Calculated properties

With PBEsol ΔSCF on r2SCAN+rVV10 geometries, we obtain for a surface Hf atom (bonded to 6 O, and to C of the adsorbate; 1.4 Å below the adsorbate-free surface's top heavy atom) beside intact adsorbed acetylacetone (enol) on bare monoclinic HfO2(-111) (coverage 0.76 per nm²) (remark: its lab check passed, but had no case like this; at best metastable, as a reacted form is lower; less sure for a transition metal in a compound) a Hf 4f7/2 binding energy shift relative to the substrate peak of 0.01 eV.